Computed values

| Compound | Space group | Theory | Calculated band gap [eV] |
|---|---|---|---|
| C4 Nb1 Zr3 | R-3m | revTPSS | 0.00 |
| Al7 Ca2 | R-3m | DFT-LDA | 0.00 |
| Ge63 Tc1 | P-43m | HSE | 0.00 |
| Ag3AsS4 | I-42m | r²SCAN | 0.77 |